Calculated properties

With LAK on r2SCAN geometries, we obtain for a Ga atom (neighbours O at 1.86, 1.90 and 1.91 Å; H at 1.67 and 2.05 Å; nearest metal Zn at 3.17 Å; 1.67 Å from the defect) at an O vacancy holding two H (charge 0; as two H on metals; the missing O was bonded to 1 In, 1 Ga and 2 Zn; nearest metals Ga at 1.8 Å, Zn at 2.0 Å, In at 2.2 Å, Zn at 2.3 Å and In at 3.6 Å) in melt-quenched amorphous InGaZnO₄ (quench rate 270 K/ps) (remark: such values missed their lab check; a learned potential made the glass) a ⁷¹Ga NMR quadrupolar coupling parameter C_Q of 22.7 MHz and a ηQ of 0.22.
With LAK on r2SCAN geometries, we obtain for a Ga atom (bonded to 4 O; 2.82 Å from the defect) at interstitial H (charge +1; as a hydroxyl; nearest metals Zn at 2.3 Å, Zn at 2.3 Å, In at 2.6 Å, Ga at 2.8 Å and In at 3.0 Å) in a-InGaZnO (In:Ga:Zn = 2:1:1) (remark: such values missed their lab check; a learned potential made the glass) a ⁷¹Ga NMR quadrupolar coupling parameter C_Q of -7.2 MHz.
With r2SCAN with semicore states, we obtain for a Ga atom (bonded to 4 O at 1.83 to 1.87 Å) (the 2nd highest in coupling of 3 such) in a-Ga₂O₃ (melt-quench model no. 1, without defects) (remark: such values missed their lab check; a learned potential made the glass) a ⁷¹Ga NMR quadrupolar coupling parameter C_Q of -14.8 MHz.
Calculations on a Ga atom (bonded to 4 O; 3.84 Å from the defect) at an O vacancy (charge 0; the missing O was bonded to 1 Ga and 3 Zn; nearest metals Zn at 1.5 Å, Ga at 1.5 Å, Zn at 2.0 Å, Zn at 2.3 Å and Zn at 3.4 Å) in a-InGaZnO (In:Ga:Zn = 1:3:6) with r²SCAN (remark: such values missed their lab check; a learned potential made the glass) yield a ⁷¹Ga NMR quadrupolar coupling parameter C_Q of 10.0 MHz and a ηQ of 0.03.
Calculations on a Ga atom (neighbours O at 1.81, 1.84, 1.93 and 2.14 Å; H at 1.72 Å; nearest metal Ga at 2.78 Å; 1.72 Å from the defect) at an O vacancy holding one H (charge +1; as H on metal; the missing O was bonded to 4 Ga; nearest metals Ga at 1.8 Å, Ga at 2.0 Å, Ga at 2.2 Å, Ga at 2.2 Å and Ga at 3.3 Å) in indium gallium oxide (amorphous, 1 In per 2 Ga) with LAK on r2SCAN geometries (remark: such values missed their lab check; a learned potential made the glass) yield a ⁷¹Ga NMR quadrupolar coupling parameter C_Q of -25.9 MHz and a ηQ of 0.49.
Calculations on a Ga atom (bonded to 4 O at 1.81 to 1.87 Å) in a-InGaZnO (In:Ga:Zn = 1:3:2) (melt-quench model no. 3, without defects) with r²SCAN (remark: such values missed their lab check; a learned potential made the glass) yield a ⁷¹Ga NMR quadrupolar coupling parameter C_Q of -19.4 MHz and a ηQ of 0.45.